Calculated properties

crystal & system & functional & remark & result \\
\hline
isolated neutral Li–Mg diatomic system & state: lowest found, energy reference: free atoms & scalar-relativistic r²SCAN & not checked against measurements & interaction energy (1.2 Å apart) 8.722 eV; interaction energy (1.3 Å apart) 6.796 eV; interaction energy (1.4 Å apart) 5.364 eV; interaction energy (1.5 Å apart) 4.248 eV; interaction energy (1.6 Å apart) 3.354 eV; interaction energy (1.8 Å apart) 2.047 eV \\
free pair of neutral iron atoms & state: lowest found, energy reference: free atoms & scalar-relativistic ωB97M-V & not checked against measurements & interaction energy (0.25 Å apart) 7369.4 eV; interaction energy (0.3 Å apart) 4737.8 eV; interaction energy (0.35 Å apart) 3216.8 eV; interaction energy (0.4 Å apart) 2282.1 eV; interaction energy (0.45 Å apart) 1596.2 eV; interaction energy (0.5 Å apart) 1108.7 eV \\
isolated neutral Li–V diatomic system & state: lowest found, energy reference: free atoms & scalar-relativistic MP2 & not checked against measurements & interaction energy (1.3 Å apart) 5.446 eV; interaction energy (1.4 Å apart) 3.949 eV; interaction energy (1.5 Å apart) 2.821 eV \\
isolated neutral Al–Ba diatomic system & state: lowest found, energy reference: free atoms & scalar-relativistic PBE0 & not checked against measurements & interaction energy (2 Å apart) 3.933 eV; interaction energy (2.2 Å apart) 1.658 eV; interaction energy (2.4 Å apart) 0.346 eV; interaction energy (2.6 Å apart) -0.504 eV \\
isolated neutral Ni–Pd diatomic system & state: lowest found, energy reference: free atoms & scalar-relativistic CCSD(T) & not checked against measurements & interaction energy (1.3 Å apart) 29.45 eV; interaction energy (1.4 Å apart) 17.64 eV; interaction energy (1.5 Å apart) 10.23 eV; interaction energy (1.6 Å apart) 5.460 eV; interaction energy (1.8 Å apart) 0.572 eV; interaction energy (2 Å apart) -1.087 eV \\
isolated neutral Al–Cs diatomic system & state: lowest found, energy reference: free atoms & scalar-relativistic r²SCAN & not checked against measurements & interaction energy (0.6 Å apart) 793.7 eV; interaction energy (0.7 Å apart) 487.0 eV; interaction energy (0.8 Å apart) 305.3 eV; interaction energy (0.9 Å apart) 200.4 eV; interaction energy (1 Å apart) 138.2 eV; interaction energy (1.1 Å apart) 98.39 eV \\
isolated neutral Mg–Re diatomic system & state: lowest found, energy reference: free atoms & scalar-relativistic ωB97M-V & not checked against measurements; lacks spin-orbit coupling, which matters here & interaction energy (2.6 Å apart) 0.390 eV \\
free pair of neutral copper atoms & state: lowest found, energy reference: free atoms & scalar-relativistic LDA & not checked against measurements & interaction energy (0.6 Å apart) 684.8 eV; interaction energy (0.7 Å apart) 405.4 eV; interaction energy (0.8 Å apart) 242.3 eV; interaction energy (0.9 Å apart) 143.9 eV; interaction energy (1 Å apart) 86.73 eV; interaction energy (1.1 Å apart) 52.16 eV \\
isolated neutral Fe–Co diatomic system & state: lowest found, energy reference: free atoms & scalar-relativistic CCSD(T) & not checked against measurements & interaction energy (0.25 Å apart) 7590.5 eV; interaction energy (0.3 Å apart) 4893.6 eV; interaction energy (0.35 Å apart) 3329.3 eV; interaction energy (0.4 Å apart) 2361.8 eV; interaction energy (0.45 Å apart) 1628.8 eV; interaction energy (0.5 Å apart) 1131.4 eV \\
an isolated pair of neutral O and Si atoms & lowest electronic state found, relative to the separate atoms & scalar-relativistic MP2 & not checked against measurements & interaction energy (0.8 Å apart) 68.93 eV; interaction energy (0.9 Å apart) 35.59 eV; interaction energy (1 Å apart) 15.23 eV; interaction energy (1.1 Å apart) 3.404 eV; interaction energy (1.2 Å apart) -3.187 eV; interaction energy (1.3 Å apart) -6.630 eV \\
isolated neutral Cr–Lu diatomic system & state: lowest found, energy reference: free atoms & scalar-relativistic MP2 & not checked against measurements & interaction energy (2.4 Å apart) -0.025 eV \\
isolated neutral P–I diatomic system & state: lowest found, energy reference: free atoms & scalar-relativistic CCSD(T) & not checked against measurements & interaction energy (1 Å apart) 145.0 eV; interaction energy (1.1 Å apart) 99.81 eV; interaction energy (1.2 Å apart) 68.82 eV; interaction energy (1.3 Å apart) 46.75 eV; interaction energy (1.4 Å apart) 30.94 eV; interaction energy (1.5 Å apart) 19.78 eV \\